r²SCAN+rVV10 run on triclinic C₁₈H₁₄Cl₂PdS₂ (P1̄, no. 2) finished: hole mass m_h at 4 degrees from [11̄0] = 11 m_e
r²SCAN+U run on orthorhombic CoO₈RuSr₄ (Cmmm, no. 65) finished: DOS effective mass m_d* of the conduction band = 24 m_e, effective density of states at the conduction band edge at 300 K = 3e+21 cm^-3, energy of the next same-spin conduction band above the lowest conduction band = 0.00 eV, hole effective mass = 2.5 m_e, DOS effective mass m*_DOS (holes) = 3.0 m_e, N_v at 300 K = 1.3e+20 cm^-3